Computed values

Calculations on bromine incorporated on the selenium sublattice (8-fold site) in Pd3Se2 [No. 63] (1 out of 12) with PBEsol yield a substitution energy of 0.5 eV.
Calculations on the (100) surface of TiSiSb [P4/nmm] (7.2 Å film) with SOGGA yield a calculated band gap of 0.0 eV.
Calculations on PtNb4 [No. 69] with r²SCAN yield a volume of 17 Å³/atom.
With rMS-RPBEl, we obtain for W substituting for Cr in CrGa4 [R-3m] (1 in 5) (remark: doubtful: it includes the strain energy of another functional's geometry) a substitution energy of 0.4 eV.
Calculations on a neutral Zn vacancy (next to 2 S and 2 Se) in CdZn3S3Se [Pma2] (32-atom cell) with r²SCAN (remark: doubtful: the moment doesn't fit the electron count, so bands are partly filled on this k-mesh) yield a net spin moment of the cell of 0.889 μB and a largest spin moment on one atom of 0.176 μB.
Calculations on antimony incorporated on the vanadium sublattice in VWS2Te2 [No. 187] (1 out of 4) with r2SCAN+D3(BJ) yield a substitution energy of 3.0 eV.
Calculations on a neutral vacancy on the indium sublattice (site 4 of 5) in GaIn5As3Sb3 [No. 156] (36 atoms/cell) with optPBE-vdW (remark: doubtful) yield a net spin moment of the cell of 0.358 μB and a largest spin moment on one atom of 0.043 μB.
Calculations on tellurium incorporated on the antimony sublattice in Sc2AsSb [No. 194] (1 out of 8) with r2SCAN+D3(BJ)+SOC (remark: doubtful) yield a density of states within about 0.4 eV of the Fermi level of 0.289 states/eV per atom.
With r2SCAN+SOC, we obtain for Hg substituting for In (site 1 of 2) in Pd12In3Sn [P4/mmm] (1 in 6) (remark: doubtful: it includes the strain energy of another functional's geometry) a substitution energy of 1.2 eV.
With rVV10, we obtain for a neutral vacancy on the sulfur sublattice (site 6 of 10) in MoNbTa3S10 [No. 160] (45 atoms per supercell, pure elements as reference) a defect formation energy of 2.8 eV.
With PET-OMat-S (machine-learned potential), we obtain for neutral interstitial hydrogen in Zn5Cd2S7 [No. 160] (42 atoms per supercell, pure elements as reference) a defect formation energy of 1.5 eV.
Calculations on La2Pd6Al [R-3m] with PET-OMat-S (machine-learned potential) (remark: without LO-TO splitting) yield a top optical phonon of 371 cm-1.
Calculations on the (0001) face of BiGa3 [No. 194] (11.5 Å thick) with LDA (remark: doubtful) yield a density of states within about 0.2 eV of the Fermi level of 0.479 states/eV per atom.
With PBEsol, we obtain for the (001) face of CrUO4 [No. 14] (8.0 Å thick) a mean distance to the nearest neighbour of 1.949 Å, a distance between the film's outermost nuclei of 6.637 Å and a shortest distance between two atoms of 1.855 Å.
With TM, we obtain for a neutral Ga vacancy (site 3 of 3) in Ca4MgGa3 [P4/mmm] (32-atom cell, from the pure elements) (remark: doubtful: it includes the strain energy of another functional's geometry) a defect formation energy of 1.1 eV.
Calculations on a neutral iron antisite on the nickel site (site 5 of 5) in Ni8PdFeMn2 [No. 38] (24 atoms/cell) with HSE06 yield a density of states within about 0.4 eV of the Fermi level of 0.205 states/eV per atom, a spin polarisation near the Fermi level of 1.01 %, a net spin moment of the cell of 37.85 μB and a largest spin moment on one atom of 4.018 μB.
With GW (G₀W₀@r2SCAN), we obtain for AlGa4InSc2As8 [No. 6] a calculated band gap of 1.3 eV.
Calculations on the (101) face of Zn2AgY3 [No. 123] (10.1 Å thick) with MS-B86bl yield a work function of 3.2 eV.
Calculations on a neutral platinum antisite on the lanthanum site in AlGa3Pt4La2 [No. 115] (30 atoms per supercell, pure elements as reference) with PET-MAD-S 1.6 (machine-learned potential) yield a defect formation energy of 3.5 eV.
Calculations on NiCu4Pt2Rh [No. 139] with r2SCAN+rVV10 yield a density of states within about 0.4 eV of the Fermi level of 1.303 states/eV per atom and an energy of mixing from RhPt2Cu5 and RhPt2Ni5 in the I4/mmm structure of 56.30 meV/atom.
Calculations on ZnAgHf [No. 129] with optPBE-vdW yield a density of states within about 0.4 eV of the Fermi level of 0.553 states/eV per atom.
Calculations on the (001) face of GaHg2CsSe4 [No. 23] (9.1 Å thick) with HISS yield an ionization energy of 6.5 eV.
With r²SCAN, we obtain for Na substituting for Ba in Ba2BiTaO6 [R-3] (1 in 6) a substitution energy of 4.1 eV.
Calculations on Cr substituting for Mo (site 2 of 3) in Nb9Mo7 [Pm-3m] (1 in 14) with r²SCAN yield a density of states within about 0.4 eV of the Fermi level of 0.773 states/eV per atom.
With r²SCAN, we obtain for Sn substituting for Ta in TaRh [P4/nmm] (1 in 16) a lattice constant a of 3.274 Å, a lattice constant c of 6.006 Å, a mean distance from the doped site to its 14 nearest neighbours of 2.996 Å and a change in volume per atom of 0.474 %.
With r2SCAN+D3(BJ), we obtain for neutral interstitial lithium in NbHf2TiO8 [No. 65] (24 atoms per supercell, pure elements as reference) (remark: doubtful: it includes the strain energy of another functional's geometry) a defect formation energy of -0.6 eV.
With PBEsol, we obtain for the (10-10) face of Ga2Cu3Mg [No. 194] (3.6 Å thick) a surface energy of 1.4 J/m2.
With vdW-DF3-opt1, we obtain for Ag8Rh [No. 139] (remark: doubtful: it includes the strain energy of another functional's geometry) an energy of formation of 0.1 eV/atom.
With r²SCAN, we obtain for AgRhMg6 [No. 139] a volume of 19 Å³/atom.
With r²SCAN, we obtain for titanium incorporated on the indium sublattice (3-fold site) in In3Se4 [No. 166] (1 out of 12) a density of states within about 0.4 eV of the Fermi level of 0.267 states/eV per atom.
Calculations on the (110) face of Pb2Tl2Se3 [No. 12] (8.2 Å thick) with HSE06 yield a calculated smallest direct gap of 2.047 eV.
With optB86b-vdW, we obtain for a sheet of In2SeS [Imm2] (2 layers) an ionization energy of 6.0 eV.